Calculated properties

| Compound | Case | Theory | Remark | Shift of the onset of the O K-edge absorption (relative to the same atom without the defect) [eV] | Shift of the centroid of the O K-edge absorption (relative to the same atom without the defect) [eV] |
|---|---|---|---|---|---|
| amorphous In-Ga-Zn oxide (In:Ga:Zn = 1:4:1) | O atom (neighbours Ga at 1.82 Å (which has 4 O), In at 2.17 Å (6 O), Ga at 2.24 Å (5 O); 3.92 Å from the defect) at an O vacancy (charge +2; the missing O was bonded to 2 Ga and 1 Zn; nearest metals Ga at 2.2 Å, Zn at 2.5 Å, Ga at 2.9 Å, Ga at 3.0 Å and Ga at 3.2 Å) | r2SCAN with a full core hole | such values missed their lab check; a learned potential made the glass; includes a lasting rearrangement of the glass | -1.15 | -0.24 |
| amorphous In-Zn mixed oxide with a molar In-to-Zn ratio of 2:1 | O atom (of a hydroxyl; neighbours In at 2.22 Å (which has 6 O), In at 2.25 Å (6 O), In at 2.37 Å (6 O); H at 0.983 Å; 0.98 Å from the defect) at interstitial H (charge +1; as a hydroxyl; nearest metals In at 2.7 Å, In at 2.8 Å, Zn at 2.8 Å, In at 2.9 Å and In at 3.1 Å) | r2SCAN with half a core hole | such values missed their lab check; a learned potential made the glass | 1.97 | 1.17 |
| amorphous Ga$_{2}$O$_{3}$ | O atom (neighbours Ga at 1.85 Å (which has 4 O), Ga at 1.87 Å (4 O), Ga at 1.95 Å (5 O); 3.12 Å from the defect) at an O vacancy (charge 0; the missing O was bonded to 3 Ga; nearest metals Ga at 1.6 Å, Ga at 1.7 Å, Ga at 1.8 Å, Ga at 3.2 Å and Ga at 3.4 Å) | LAK with a full core hole on r2SCAN geometries | such values missed their lab check; a learned potential made the glass | -0.05 | -0.06 |